First-principles data

- La5Fe2Te2 in Cmce, #64: r2SCAN+rVV10 modulus of the Fe atomic spin moment with SO coupling 2.71 μ_B
- Bi12CrO20 in I23: r2SCAN+U modulus of the Cr atomic spin moment with SO coupling 1.50 μ_B, net spin magnetisation including spin-orbit coupling 1.99 μB per formula unit
- Na2EuMgSb2 in Pmc2_1, #26: r2SCAN+rVV10 modulus of the Eu atomic spin moment with SO coupling 6.86 μ_B, net spin magnetisation including spin-orbit coupling 6.98 μB per formula unit
- CaAc2NpO6 in P2_1/c, #14: r2SCAN+U modulus of the Np atomic spin moment with SO coupling 2.46 μ_B, net spin magnetisation including spin-orbit coupling 2.87 μB per formula unit